First-principles data

Compound, Case, Method, Remark, Segregation energy ΔE_seg from a bulk Mo substitutional site (negative if bound) [eV]
Hf at the Σ13 (431) symmetric tilt grain boundary about [1̄11] in bcc Mo, "one solute per 1.01 nm² of GB, occupying the Mo site that is most compressed", DFT-r2SCAN, this method missed its lab check, 0.63